DFT results

Crystal & Symmetry & Case & Method & Remark & Result \\
\hline
SnZrNa$_{2}$S$_{4}$ & C2/c, no. 15 & - & DFT-r2SCAN & - & heat of formation -1.38 eV per atom \\
Sn$_{2}$InK & C222$_{1}$, no. 20 & start: r²SCAN & GW (G0W0 from r2SCAN) & - & calculated band gap 0.52 eV \\
Ce3Ni2Sn7 & Cmmm & - & DFT-r2SCAN & - & heat of formation -0.61 eV per atom \\
TlPdZrLi & F-43m, no. 216 & - & r2SCAN with spin-orbit coupling & - & valence-band-edge spin splitting calculated with r²SCAN 12 meV; spin splitting at the bottom of the conduction band with the r2SCAN meta-GGA 21 meV; Rashba parameter at the conduction band minimum (r2SCAN) 0.38 eV Å; single-axis share of the spin texture at the conduction band minimum in r²SCAN 50 %; overall single-axis fraction of the CBM spin texture (r2SCAN) 33 % \\
double perovskite MoLa$_{2}$LiO$_{6}$ & - & - & DFT-r2SCAN & - & ρ 6.32 g/cm³; formation energy ΔE$_{cp}$ relative to the most competing phases 16 meV per atom; cohesive energy (E$_{coh}$) 6.22 eV per atom \\
WMoCl6 & P312 & - & r2SCAN+U+rVV10 & - & maximum on-site magnetic moment 2.12 μ_B; magnetization 0.00 T; energetic preference for ferromagnetism over the lowest-lying alternative ordering -31 meV per magnetic atom \\
orthorhombic Zn$_{2}$BaAs$_{2}$ & - & - & DFT-HSE06 & - & calculated minimum direct band gap 0.78 eV \\
AgBaErS3 & C2/m & - & DFT-HSE06 & 4f levels left out & calculated band gap 1.76 eV \\